Computed values

MnNi2Si in #123 / PBEsol / magnetic moment per atom: 0.96 μ_B/atom
Co7MgO8 in #156, ε_[0001] = +0.75%, uniaxial / PBE (remark: not the ground state) / magnetic moment per atom: 1.31 μ_B/atom
Fe2MnNi5Pd4 in #99, (110)-plane biaxial strain: -2.4% / PBEsol / magnetic moment per atom: 1.17 μ_B/atom
C8Cr3MnV2 in #25 / PBE / magnetic moment per atom: 0.00 μ_B/atom